Calculated properties

rev-vdW-DF2 gives B2NAs (P-3m1) a theoretical VBM–CBM gap of 0.00 eV.
PBE predicts that YH3O3 (P6_3) (remark: doubtful) has a theoretical VBM–CBM gap of 3.83 eV.
LDA predicts that GeSi3 (R3m) has a theoretical VBM–CBM gap of 0.47 eV.
LDA predicts that Na4TiP2O9 (Cmme) (under +6.75% shear between [010] and [100]) has a theoretical VBM–CBM gap of 2.78 eV.